Computed values

Formula; Symmetry; Method; Remark; Formation energy per atom [eV atom⁻¹]
Cd6SSe5; C2/m; PBEsol; -; -0.5
CdGePBi; I212121; PBEsol; -; 0.1
Pb3STe2; P-3m1; BEEF-vdW; -; -0.5
CaRh2GaSi; I4mm; rMS-RPBEl; -; -0.8
YSrSi; P4/nmm; AM05; -; -0.4
AuIn2ScO6; P-1; LDA; doubtful: it includes the strain energy of another functional's geometry; -2.0
Sr5Se4Te; Immm; AM05; -; -2.0
CuCdSr4P2As2; Pm; HSE06; -; -0.9